First-principles data

* Y₂Ge₂O₇ (yttrium digermanate) in P2₁/m, No. 11: DD-RSH-CAM theoretical energy gap 7.53 eV
* Nb₅Pt in Cmmm, No. 65: DFT-HSE06 formation energy from the elements -0.30 eV atom⁻¹
* LaBiAl2O6 in R3, +2% biaxial strain in the (0001) plane: DFT-r2SCAN (remark: without LO-TO splitting) highest phonon wavenumber at q = 0 (without LO–TO splitting) 716 cm⁻¹
* Ni3Ge in P63/mmc, +1.2% uniaxial strain along [1-100]: DFT-PBEsol (remark: without LO-TO splitting) highest phonon wavenumber at q = 0 (without LO–TO splitting) 307 cm⁻¹
* NaTlSe₂S in Cm, No. 8: DFT-PBEsol (remark: doubtful) low-frequency dielectric constant 22.4
* MgLaCuP2 in P3m1, -2.4% biaxial strain in the (11-20) plane: OFR2 ΔE vs. the undeformed cell 12.75 meV atom⁻¹, average of the two in-plane principal stresses (tension taken as positive) -4.254 GPa
* Sr₂InSi in Amm2, No. 38: MS2 density of electronic states g(E) within roughly 0.2 eV on either side of the Fermi level 0.322 states/eV per atom, average v_F 4.063 10⁵ m/s
* ordered Sn₀.₆Si₀.₂Ge₀.₂ in R3m, No. 160: PET-OMAD-S (machine-learned potential) formation energy from the elements 0.08 eV atom⁻¹
* Li₂TaNbO₆ in R3, No. 146: TPSS (remark: doubtful: it includes the strain energy of another functional's geometry) alloy formation enthalpy from the R3c parent compounds LiNbO₃ and LiTaO₃ 2.084 meV atom⁻¹
* Y₂Ir₂Cu in Immm, No. 71, -3% [010] uniaxial strain: DFT-r2SCAN (remark: without LO-TO splitting) highest phonon wavenumber at q = 0 (without LO–TO splitting) 211 cm⁻¹
* Hg₄SSeTe₂ in I4̄2m, No. 121, -1.2% [110] uniaxial strain: DFT-PBEsol volume per atom 30.5 Å3/atom
* Ca₂SiSe₅ in Cm, No. 8: DFT-PBEsol lowest ω_opt(Γ) (< 0 if imaginary) 54.48 cm⁻¹
* ZrNbSiC in P-6m2: r²SCAN-L volume per atom 15.0 Å3/atom
* PtAu3Al8 in Pm-3m: DFT-PBEsol bulk elastic modulus 119 GPa
* Mg₃Hf₃Ir₃In₂Ga in Imm2, No. 44: DFT (LDA) (remark: doubtful) hole effective mass m_h* harmonically averaged over directions 0.572 m_e
* Be₃ZnTe₄ in P4̄3m, No. 215: DFT-r2SCAN ρ_calc 5.186 g/cm³, mean nearest-neighbor separation 2.488 Å, unit-cell parameter a 5.779 Å, Zn–neighbour distance averaged over the 4 closest atoms 2.598 Å, Be–neighbour distance averaged over the 4 closest atoms 2.472 Å
* BaSr₂Sb₂ in P3̄m1, No. 164: DFT-PBEsol (remark: doubtful) low-frequency dielectric constant 18.2
* In₅As₃S₃ in Pmm2, No. 25: DFT-r2SCAN hole effective mass m_h* harmonically averaged over directions 0.195 m_e
* Cs6Au4BrCl in I4/mmm: DFT-r2SCAN (remark: doubtful) effective mass of electrons 0.50 m_e
* CaPtAgGe₂ in I4̄m2, No. 119: DFT-r2SCAN Debye temperature Θ_D from the average sound velocity 234.5 K
* MnIn₄ in Im3̄m, No. 229: DFT-r2SCAN net magnetization 0.00 μB/atom
* Ga₅PAsSb₃ in R3m, No. 160, keeping the In₅PAsSb₃ lattice: DFT-HSE06 theoretical energy gap 0.00 eV
* NaScPb₂O₆ in R3, No. 146, +1% biaxial strain parallel to (101̄0), zero out-of-plane strain: HSE12s theoretical min. direct gap 1.973 eV
* LaPtSn in P-6m2: DFT-HSE06 density of electronic states g(E) within roughly 0.4 eV on either side of the Fermi level 0.381 states/eV per atom, highest Γ-point phonon frequency of the simulation cell 186.7 cm⁻¹
* Y₄AgCd in P4/mmm, No. 123: MACE-MPA-0 (machine-learned potential) bulk elastic modulus 49 GPa
* Ta₃C₂S in P6₃/mmc, No. 194: DFT-PBEsol room-temperature resistivity 32.8 μΩ·cm
* KNa₂Au₃As₂ in R3̄m, No. 166: LAK formation energy from the elements -0.54 eV atom⁻¹
* GaAl₆Sb₃As₄ in C2/m, No. 12: DFT-PBEsol formation energy from the elements -0.10 eV atom⁻¹
* LiFeF₆ in P312, No. 149: DFT-PBEsol isotropic shear modulus μ (Hill approximation) 14.72 GPa, Young's modulus (Voigt–Reuss–Hill average) 37.57 GPa, single-crystal elastic constant C11 48.19 GPa, single-crystal elastic constant C12 16.96 GPa, single-crystal elastic constant C13 14.02 GPa, single-crystal elastic constant C33 66.79 GPa
* ScAsSe in I4/mmm: DFT-HSE06 formation energy from the elements -1.37 eV atom⁻¹
* RuRh₄Co₅ in P4/mmm, No. 123: HSEsol net magnetization 1.76 μB/atom
* TiRh2Zn in P4/mmm: DFT (LDA) volume per atom 13.4 Å3/atom